Q: What does r²SCAN+rVV10 give for SiTe in No. 160?
A: The ρ_calc is 5.19 g/cm³, the E_coh per atom is 3.42 eV/atom and the Fermi-level density of states is 0.025 per eV per atom.

Q: What does DFT-r2SCAN give for CsScP2Se6 in No. 149?
A: The ρ_calc is 3.47 g/cm³, the energy relative to competing phases is -20 meV/atom and the E_coh per atom is 3.56 eV/atom.